Cr single atom + V_S(top) in free-standing GaS monolayer was studied in rev-vdW-DF2 on r2SCAN+rVV10 geometries (remark: not checked against measurements; a trap on the path costs more to leave; from below, a trap on the path costs more to leave), where its penetration barrier from above, relative to the landing site equals 1.96 eV and its bottom-to-top penetration barrier (E$_b$) from the as-landed adsorbed state equals 1.20 eV.
Within HSE06+rVV10 on r2SCAN+rVV10 geometries, single Mn adatom on free-standing pristine graphene (remark: not checked against measurements; assumes that the spin changes freely) is found to have a through-plane migration barrier across the sheet from the landing site of 9.26 eV.
Within r2SCAN+rVV10, one Hf atom on free-standing monolayer 1H-WS2 with a vacancy of one W and all its six S neighbours (remark: not checked against measurements; the empty opening is metastable; leaving the opening costs more) is found to have a through-plane migration barrier across the sheet from the landing site of 0.26 eV.
one Ca atom on free-standing pristine monolayer 1H-WS2 was studied in r2SCAN+rVV10 (remark: not checked against measurements; assumes that the spin changes freely), where its through-plane migration barrier across the sheet from the landing site equals 7.34 eV.
one gold atom on an unsupported hexagonal BN monolayer with a 21.8° tilt boundary of five- and seven-membered rings, with B-B bonds was studied in r2SCAN+rVV10 (remark: not checked against measurements; from below, a trap on the path costs more to leave), where its penetration barrier from above, relative to the landing site equals 4.58 eV and its bottom-to-top penetration barrier (E$_b$) from the as-landed adsorbed state equals 3.92 eV.
Within RPBE on r2SCAN+rVV10 geometries, one Fe atom on free-standing graphene with a six-atom hole (one ring) whose 6 rim atoms each carry one H (remark: not checked against measurements; a lower path may be missing) is found to have a through-plane migration barrier across the sheet from the landing site of 1.12 eV.
Within RPBE on r2SCAN+rVV10 geometries, one Ti atom on free-standing monolayer 1H-MoS2 with Re in place of one Mo (remark: not checked against measurements) is found to have a through-plane migration barrier across the sheet from the landing site of 1.75 eV.
Rh adatom on suspended graphene with a 5-7 tilt grain boundary (misorientation angle 21.8°) was studied in r2SCAN+rVV10 (remark: not checked against measurements), where its through-plane migration barrier across the sheet from the landing site equals 5.42 eV.
In adatom on suspended graphene with a 5-7 tilt grain boundary (misorientation angle 21.8°) was studied in HSE06+rVV10 on r2SCAN+rVV10 geometries (remark: not checked against measurements), where its through-plane migration barrier across the sheet from the landing site equals 9.43 eV.
Within rev-vdW-DF2 on r2SCAN+rVV10 geometries, one molybdenum atom on an unsupported, defect-free monolayer of GaSe (remark: not checked against measurements; the top is a crossing of two electronic states; a trap on the path costs more to leave; assumes that the spin changes freely) is found to have a through-plane migration barrier across the sheet from the landing site of 0.20 eV.
Within HSE06+rVV10 on r2SCAN+rVV10 geometries, Na/1H-MoSe$_2$ free-standing monolayer with one Se2 double vacancy, both Se atoms of a column removed (one Na atom) (remark: not checked against measurements) is found to have a through-plane migration barrier across the sheet from the landing site of 3.87 eV.
Within rev-vdW-DF2 on r2SCAN+rVV10 geometries, one gold atom on an unsupported, defect-free monolayer of GaSe (remark: not checked against measurements; may not be converged; a trap on the path costs more to leave) is found to have a through-plane migration barrier across the sheet from the landing site of 0.92 eV.